{"compound": "Sr₃Ga₃Ge₂TaO₁₄", "space_group": "No. 150", "system": "neutral missing Sr atom, 46-atom cell, μ_i = μ_i(pure element)", "method": "WC", "remark": "doubtful: it includes the strain energy of another functional's geometry", "formation energy [eV]": 11.0}